{"compound": "perovskite cell of 4 SrTiO3 units with co-substitution of 1 Sr by La and 1 Ti by Al", "system": "lowest arrangement found, (001) film clamped to the lattice of SrMoO3, space group P1", "method": "DFT-LDA", "remark": "not checked against measurements; for one orientation of the dopants", "computed Eg [eV]": 2.06}
{"compound": "Ruddlesden-Popper phase Ba2HfO4", "system": "(001) film at +2% biaxial strain, space group I4/mmm", "method": "HSE06 on r²SCAN+rVV10 geometries", "remark": "not checked against measurements; functionals give different space groups", "computed Eg [eV]": 4.91}
{"compound": "SrTiO3 (perovskite, 8 f.u. cell, 6 Zr in place of Ti)", "system": "one quasi-random cell, stress-free, space group P21", "method": "DD-PBE0 on r²SCAN+rVV10 geometries", "remark": "not checked against measurements", "computed Eg [eV]": 4.90}
{"compound": "germanium-doped ZrO2, antipolar orthorhombic phase (Pbca), dopant concentration 6.25% of cation sites", "system": "clamped to the polar phase's (001) plane at -2% biaxial strain, in its own lowest orientation, one quasi-random Zr30Ge2O64 cell", "method": "GGA-PBEsol", "remark": "not checked against measurements", "computed Eg (counting any defect levels) [eV]": 3.31}
{"compound": "periodic (001) heterostructure of rutile-structured TiO2 and SiO2", "system": "3 and 3 cation planes in turn, stress-free, space group Amm2", "method": "DD-PBE0 on r²SCAN+rVV10 geometries", "remark": "not checked against measurements", "computed Eg [eV]": 3.39}
{"compound": "o-HfO2 (Pca2₁, polar)", "system": "(011) film at -2% biaxial strain, lowest unconstrained path found for polarization reversal in 32 formula units", "method": "HSE06 on r²SCAN+rVV10 geometries", "computed Eg (at the transition state) [eV]": 6.18}
{"compound": "Pca2₁ HfO2 with 6.25% Al on cation sites, compensated by vacancies on 1.56% of O sites", "system": "(001) film at -2% biaxial strain, one quasi-random Hf30Al2O63 cell, uniform polarization reversal with oxygen crossing the cation planes, through Pbcm", "method": "HSE06 on r²SCAN+rVV10 geometries", "computed Eg (at the transition state) [eV]": 5.12}
{"compound": "wurtzite AlN doped with Si (6.25% of cation sites), charge-compensated by cation vacancies (2.08% of cation sites)", "system": "stress-free, one quasi-random Al44Si3N48 cell, lowest unconstrained path found for polarization reversal in 48 formula units", "method": "HSE06 on r²SCAN+rVV10 geometries", "computed Eg (at the transition state) [eV]": 4.11}